Calculated properties

Calculations on a (11$\bar{2}$0)-oriented surface of Sr$_2$NiCu$_3$Si$_2$ (space group P3m1) (4.1 Å film) with HSE03 (remark: doubtful: it includes the strain energy of another functional's geometry) yield an E$_{surf}$ of 1.0 J m⁻².
Calculations on a (001)-oriented surface of Ti$_2$NbAl$_9$ (space group Immm) (17.2 Å film) with HSE06 (remark: doubtful: it includes the strain energy of another functional's geometry) yield an E$_{surf}$ of 2.0 J m⁻².
Calculations on a (110)-oriented surface of CaY$_8$ (space group I4/mmm) (22.6 Å film) with r2SCAN yield an E$_{surf}$ of 1.1 J m⁻².
With PBEsol, we obtain for a (100)-oriented surface of ordered Mg$_{0.5}$Cd$_{0.5}$S (space group P$\bar{4}$m2) (6.1 Å film) an E$_{surf}$ of 0.6 J m⁻².
Calculations on a (11$\bar{2}$0)-oriented surface of SrGaSiH (space group P3m1) (8.3 Å film) with HSE12 (remark: doubtful: it includes the strain energy of another functional's geometry) yield an E$_{surf}$ of 0.9 J m⁻².
Calculations on a (110)-oriented surface of RhCo$_4$Ga$_5$ (space group P4/mmm) (6.1 Å film) with LDA (remark: doubtful: it includes the strain energy of another functional's geometry) yield an E$_{surf}$ of 2.0 J m⁻².
With SevenNet-0 (machine-learned potential), we obtain for a (10$\bar{1}$0)-oriented surface of La$_3$Pd$_2$NiSn$_3$ (space group P$\bar{6}$2m) (19.7 Å film) an E$_{surf}$ of 0.8 J m⁻².
With r2SCAN, we obtain for a (110)-oriented surface of Ir$_3$Co$_4$Pt (space group P4mm) (5.6 Å film) an E$_{surf}$ of 2.6 J m⁻².
Calculations on a (010)-oriented surface of Rb$_2$WF$_4$Cl$_2$ (space group C2/m) (12.3 Å film) with PET-MAD-S 1.6 (machine-learned potential) yield an E$_{surf}$ of 0.4 J m⁻².
With BEEF-vdW, we obtain for a (110)-oriented surface of YSc$_2$Al (space group P4mm) (11.7 Å film) (remark: doubtful: it includes the strain energy of another functional's geometry) an E$_{surf}$ of 1.2 J m⁻².
Calculations on a (010)-oriented surface of NbVC (space group C2/m) (7.5 Å film) with PET-OMAD-S (machine-learned potential) yield an E$_{surf}$ of 3.1 J m⁻².
Calculations on a (010)-oriented surface of Ti$_3$Se (space group Cmcm) (4.7 Å film) with r²SCAN+D3(BJ)-ATM yield an E$_{surf}$ of 2.3 J m⁻².
Calculations on a (010)-oriented surface of Mg$_2$Cd$_3$Se$_2$Te$_3$ (space group Cm) (4.5 Å film) with HSE06 yield an E$_{surf}$ of 0.3 J m⁻².
With r2SCAN, we obtain for the (100) surface of K2MgSnTe4 (space group I-42m) (17.1 Å film) an E$_{surf}$ of 0.2 J m⁻².
With PET-OMat-S (machine-learned potential), we obtain for a (11$\bar{2}$0)-oriented surface of Co$_2$PtTe$_6$ (space group P$\bar{3}$1m) (13.4 Å film) an E$_{surf}$ of 0.6 J m⁻².
Calculations on a (001)-oriented surface of IrGe$_4$ (space group Ccce) (11.4 Å film) with vdW-DF3-opt1 (remark: doubtful: it includes the strain energy of another functional's geometry) yield an E$_{surf}$ of 1.3 J m⁻².
With r2SCAN, we obtain for a (10$\bar{1}$0)-oriented surface of Nb$_2$V$_3$Al (space group P6$_3$/mmc) (12.7 Å film) an E$_{surf}$ of 2.6 J m⁻².
With SCAN+rVV10, we obtain for the (110) surface of Al2SiS (space group I-42d) (7.8 Å film) (remark: doubtful: it includes the strain energy of another functional's geometry) an E$_{surf}$ of 0.9 J m⁻².
Calculations on a (100)-oriented surface of Rb$_2$PdH$_4$ (space group P4$_2$/mnm) (8.7 Å film) with r²SCAN+D3(BJ) yield an E$_{surf}$ of 0.3 J m⁻².
Calculations on a (100)-oriented surface of VRhAs (space group Pnma) (12.1 Å film) with PET-OMat-S (machine-learned potential) yield an E$_{surf}$ of 1.5 J m⁻².
Calculations on a (101)-oriented surface of aluminium antimonide (AlSb) (space group P4$_2$/mnm) (11.3 Å film) with HSE06 yield an E$_{surf}$ of 0.6 J m⁻².
Calculations on a (0001)-oriented surface of lanthanum(III) oxide (La$_2$O$_3$) (space group R$\bar{3}$c) (10.3 Å film) with MACE-MPA-0 (machine-learned potential) yield an E$_{surf}$ of 1.0 J m⁻².
Calculations on a (100)-oriented surface of Zr$_2$PtGe$_2$ (space group P4/mbm) (9.8 Å film) with optB88-vdW (remark: doubtful: it includes the strain energy of another functional's geometry) yield an E$_{surf}$ of 1.6 J m⁻².
With PET-OMat-S (machine-learned potential), we obtain for a (010)-oriented surface of MnFe$_4$PtNi$_2$ (space group Cm) (5.4 Å film) an E$_{surf}$ of 2.1 J m⁻².